Computed values

At the ωB97X-D3(BJ) level, gaseous SnMe3(OMe)⁺ (doublet, cation of: methoxotrimethyltin) shows a Sn-C distance (center to ligand) of 2.104 Å, a Sn-O distance of 2.233 Å, a C-Sn-C angle of 119 degrees, a smallest C-Sn-O angle of 95 degrees and a largest C-Sn-O angle of 100 degrees.
According to ωB97X-D3(BJ), gaseous Sn(nBu)Cl3⁺ (doublet, cation of: butyltrichlorotin) has a Sn-C distance (center to ligand) of 2.379 Å, a Sn-Cl distance (center to ligand) of 2.248 Å, a smallest C-Sn-Cl angle of 99 degrees, a largest C-Sn-Cl angle of 104 degrees, a smallest Cl-Sn-Cl angle of 115 degrees and a largest Cl-Sn-Cl angle of 116 degrees.
At the ωB97X-D3(BJ) level, gaseous SnMe(OH)3⁺ (doublet, cation of: trihydroxo(methyl)tin) shows a Sn-C distance of 2.431 Å, a Sn-O distance (center to ligand) of 1.906 Å, a C-Sn-O angle of 99 degrees and a O-Sn-O angle of 118 degrees.
At the ωB97X-D3(BJ) level, gaseous SnEt (name: ethyltin) shows a Sn-C distance (center to ligand) of 2.182 Å.
According to PBE0-D3(BJ), gaseous Sn(iPr)(NMe2)3 has a Sn-C distance (centre to ligand) of 2.159 Å, a shortest Sn-N distance (centre to ligand) of 2.021 Å, a longest Sn-N distance (centre to ligand) of 2.033 Å, an intrinsic atomic orbital charge on the central Sn of 1.37 e and a Bader charge on the central Sn of 2.00 e.
According to ωB97X-D3(BJ), gaseous SnMeBr⁺ (doublet, cation of: bromo(methyl)tin) has a Sn-C distance of 2.199 Å, a Sn-Br distance of 2.393 Å and a Br-Sn-C angle of 112 degrees.
At the ωB97X-D3(BJ) level, gaseous Sn(vinyl)3 (name: trivinyltin) shows a Sn-C distance (center to ligand) of 2.133 Å and a C-Sn-C angle of 108 degrees.
At the ωB97X-D3(BJ) level, gaseous SnMe(OMe)3⁺ (doublet, cation of: trimethoxo(methyl)tin) shows a Sn-C distance (center to ligand) of 2.087 Å, a shortest Sn-O distance (center to ligand) of 1.913 Å, a longest Sn-O distance (center to ligand) of 2.217 Å, a smallest C-Sn-O angle of 101 degrees, a largest C-Sn-O angle of 127 degrees and a smallest O-Sn-O angle of 93 degrees.
According to ωB97X-D3(BJ), gaseous SnMe3(OMe) (name: methoxotrimethyltin) has a Sn-C distance (center to ligand) of 2.129 Å, a Sn-O distance of 1.980 Å, a smallest C-Sn-C angle of 112 degrees, a largest C-Sn-C angle of 114 degrees, a smallest C-Sn-O angle of 103 degrees and a largest C-Sn-O angle of 107 degrees.
According to ωB97X-D3(BJ), gaseous Sn(vinyl) (name: vinyltin) has a Sn-C distance (center to ligand) of 2.157 Å.
According to ωB97X-D3(BJ), gaseous SnMeBr (name: bromo(methyl)tin) has a Sn-C distance of 2.164 Å, a Sn-Br distance of 2.509 Å and a Br-Sn-C angle of 94 degrees.
According to ωB97X-D3(BJ), gaseous SnMe3(OiPr)⁺ (doublet, cation of: isopropoxotrimethyltin) has a Sn-C distance (center to ligand) of 2.106 Å, a Sn-O distance of 2.194 Å, a C-Sn-C angle of 118 degrees, a smallest C-Sn-O angle of 96 degrees and a largest C-Sn-O angle of 101 degrees.
At the ωB97X-D3(BJ) level, gaseous Sn(tBu)(NMe2)2⁺ (singlet, cation of: (tert-butyl)bis(dimethylamido)tin) shows a Sn-C distance (center to ligand) of 2.148 Å, a Sn-N distance (center to ligand) of 1.947 Å, a smallest C-Sn-N angle of 121 degrees, a largest C-Sn-N angle of 127 degrees and a N-Sn-N angle of 112 degrees.
At the PBE0-D3(BJ) level, gaseous SnMe2(NH2)2 shows a Sn-C distance (centre to ligand) of 2.131 Å, a Sn-N distance (centre to ligand) of 2.045 Å, an intrinsic atomic orbital charge on the central Sn of 1.38 e and a Bader charge on the central Sn of 1.88 e.
At the ωB97X-D3(BJ) level, gaseous SnMe(OMe) (name: methoxo(methyl)tin) shows a Sn-C distance (center to ligand) of 2.164 Å, a Sn-O distance of 1.980 Å and a C-Sn-O angle of 91 degrees.
At the PBE0-D3(BJ) level, gaseous SnMe3(SMe) shows a Sn-C distance (centre to ligand) of 2.145 Å, a Sn-S distance (centre to ligand) of 2.415 Å, an intrinsic atomic orbital charge on the central Sn of 1.13 e and a Bader charge on the central Sn of 1.61 e.
At the PBE0-D3(BJ) level, gaseous SnMe3(SiH3) shows a Sn-C distance (centre to ligand) of 2.150 Å, a Sn-Si distance (centre to ligand) of 2.573 Å, an intrinsic atomic orbital charge on the central Sn of 0.94 e and a Bader charge on the central Sn of 1.28 e.
At the ωB97X-D3(BJ) level, gaseous SnEt3⁺ (singlet, cation of: triethyltin) shows a Sn-C distance (center to ligand) of 2.114 Å and a C-Sn-C angle of 120 degrees.
At the ωB97X-D3(BJ) level, gaseous SnMeF3⁻ (doublet, anion of: trifluoro(methyl)tin) shows a Sn-C distance of 2.159 Å, a shortest Sn-F distance (center to ligand) of 1.969 Å, a longest Sn-F distance (center to ligand) of 2.053 Å, a smallest C-Sn-F angle of 96 degrees, a largest C-Sn-F angle of 101 degrees and a smallest F-Sn-F angle of 93 degrees.
At the ωB97X-D3(BJ) level, gaseous SnMe3(NHMe) (name: trimethyl(methylamido)tin) shows a Sn-C distance (center to ligand) of 2.128 Å, a Sn-N distance of 2.032 Å, a smallest C-Sn-C angle of 110 degrees, a largest C-Sn-C angle of 113 degrees, a smallest C-Sn-N angle of 106 degrees and a largest C-Sn-N angle of 110 degrees.
At the ωB97X-D3(BJ) level, gaseous SnMe3(SiCl3) (name: trimethyl(trichlorosilyl)tin) shows a Sn-C distance (center to ligand) of 2.130 Å, a Sn-Si distance of 2.529 Å, a C-Sn-C angle of 111 degrees and a C-Sn-Si angle of 108 degrees.
At the ωB97X-D3(BJ) level, gaseous Sn(iPr)(NMe2)3⁻ (doublet, anion of: tris(dimethylamido)(isopropyl)tin) shows a Sn-C distance (center to ligand) of 2.206 Å, a shortest Sn-N distance (center to ligand) of 2.084 Å, a longest Sn-N distance (center to ligand) of 2.209 Å, a C-Sn-N angle of 99 degrees, a smallest N-Sn-N angle of 92 degrees and a largest N-Sn-N angle of 160 degrees.
At the ωB97X-D3(BJ) level, the saddle point for the gas-phase Sn(CH₃)₄ + AlH₃ → SnH(CH₃)₃ + AlH₂(CH₃) ligand-exchange reaction (on the singlet surface) shows a Sn-C distance (breaking bond) of 2.56 Å, a Sn-C Mayer bond order (breaking bond) of 0.39, a Al-H distance (breaking bond) of 1.66 Å, a Al-H Mayer bond order (breaking bond) of 0.57, a Sn-H distance (forming bond) of 2.03 Å and a Sn-H Mayer bond order (forming bond) of 0.33.
At the ωB97X-D3(BJ) level, gaseous SnMeI2 (name: diiodo(methyl)tin) shows a Sn-C distance of 2.151 Å, a Sn-I distance (center to ligand) of 2.655 Å, a C-Sn-I angle of 107 degrees and a I-Sn-I angle of 107 degrees.